Calculated properties

formula	system	functional	Hirshfeld charge of the P atom (in the second atomic layer) [e]	Hirshfeld charge of the P atom (in the sixth atomic layer) [e]
clean AlN(0001)-2×2 with Al adatoms	neutral P atom on N's site, 1.00 nm² cell	r2SCAN+rVV10	-0.19	-0.21